According to rev-vdW-DF2, CH3CCHC(CH2)O* → CH2CCHC(CH2)O* + H* on Mo(110) (remark: this method missed its lab check) has an intrinsic activation energy of the surface step, from the adsorbed reactant of 0.51 eV.

According to optB88-vdW//rev-vdW-DF2, CH3C(O)NCH2* → CH3C(O)NCH* + H* on Rh(111) (remark: the same calculation in rev-vdW-DF2 missed its lab check) has an intrinsic activation energy of the surface step, from the adsorbed reactant of 0.83 eV and a transition-state energy referenced to the vapour-phase reactant of -1.60 eV.

At the rev-vdW-DF2 level, SiIN(CH3)2* → N(CH3)2* + SiI* on Si-terminated C54-TiSi2(111) (remark: this method missed its lab check) shows an intrinsic activation energy of the surface step, from the adsorbed reactant of 0.51 eV.

According to RPBE//rev-vdW-DF2, CH2C(CH)OH* → CH2C(CH)O* + H* on Ru(10-15) has an intrinsic activation energy of the surface step, from the adsorbed reactant of 0.45 eV.

At the rev-vdW-DF2 level, HCO* → CH* + O* on Ir(111) precovered with 7.8 O/nm² (surface cell area 1.03 nm²) (remark: this method missed its lab check on clean surfaces' barriers) shows an intrinsic activation energy of the surface step, from the adsorbed reactant of 1.85 eV, an E_a,rev (from separately adsorbed products) of 0.99 eV and a transition-state energy relative to that on the clean surface, both referenced to the gas phase of 1.29 eV.

According to optB88-vdW//rev-vdW-DF2, the reaction Mo(NH3)Cl3* → Mo(HCl)(NH2)Cl2* on Mo/N-terminated β-Mo2N(001) (remark: the same calculation in rev-vdW-DF2 missed its lab check; the surface itself rearranges; the barrier may be far too high, as the path may not begin at the reactant's lowest pose; only an estimate, as no saddle converged) has an intrinsic activation energy of the surface step, from the adsorbed reactant of 1.64 eV.

According to r2SCAN+rVV10//rev-vdW-DF2, CH3CNHCH2* dissociation to CH3CNCH2* + H* on Ni-terminated δ-Ni2Si(100) (cell axes ordered b < a < c) (remark: the same calculation in rev-vdW-DF2 missed its lab check) has an intrinsic activation energy of the surface step, from the adsorbed reactant of 1.31 eV.

According to rev-vdW-DF2, the reaction Si3H8* → SiH3SiH2* + SiH3* on Si-terminated tetragonal MoSi2(112) precovered with 12.1 O per nm² (surface cell area 1.24 nm²) (remark: this method missed its lab check on clean surfaces' barriers; the surface itself rearranges; the layer has a lower arrangement that the search missed; may include a further rebuilding of the surface; a lower path, on which other bonds change too, may exist; only an estimate, as no saddle converged) has an intrinsic activation energy of the surface step, from the adsorbed reactant of 1.22 eV and an E_a,rev (from separately adsorbed products) of 1.16 eV.

According to RPBE//rev-vdW-DF2, the reaction SiI2* → SiI* + I* on Ni/Si-terminated NiSi(010) (axes b < a < c) has an intrinsic activation energy of the surface step, from the adsorbed reactant of 0.19 eV and a transition-state energy referenced to the vapour-phase reactant of -1.88 eV.

At the rev-vdW-DF2 level, *SiClF → *SiCl + *F on t-WSi2(112) (tetragonal phase, Si-terminated) (remark: this method missed its lab check) shows an intrinsic activation energy of the surface step, from the adsorbed reactant of 0.74 eV.

According to r2SCAN+rVV10//rev-vdW-DF2, the reaction CH2NH* → CH2N* + H* on Al/Rh-terminated RhAl(110) (remark: the same calculation in rev-vdW-DF2 missed its lab check) has an intrinsic activation energy of the surface step, from the adsorbed reactant of 0.83 eV and a transition-state energy referenced to the vapour-phase reactant of -0.70 eV.

At the optB88-vdW//rev-vdW-DF2 level, the reaction Cu(hfac)2* → Cu(CF3C(O)CC(CF3)O)(hfac)* + H* on Al-terminated θ-CuAl2(001) precovered with 3.8 C2H5 per nm² (1.83 nm² cell, hfac: hexafluoroacetylacetonate) (remark: the same calculation in rev-vdW-DF2 missed its lab check on clean surfaces' barriers; the surface itself rearranges; the barrier may be too high, as the path starts above the reactants' lowest state; the layer rearranges into a higher form than its reference, and a lower one may exist) shows an intrinsic activation energy of the surface step, from the adsorbed reactant of 2.52 eV.

According to rev-vdW-DF2, dissociation of adsorbed cyclo[CCCH2CHCHCHCHCH] into cyclo[CCCH2CCHCHCHCH]* and H* on Al/Ir-terminated IrAl(110) (remark: this method missed its lab check) has an intrinsic activation energy of the surface step, from the adsorbed reactant of 1.35 eV.

At the r2SCAN+rVV10//rev-vdW-DF2 level, the Ni(C2H5)Cl* fragmentation step giving NiCl* + C2H5* on a NiAl(110) slab with an Al/Ni mixed termination (remark: the same calculation in rev-vdW-DF2 missed its lab check) shows an intrinsic activation energy of the surface step, from the adsorbed reactant of 0.77 eV.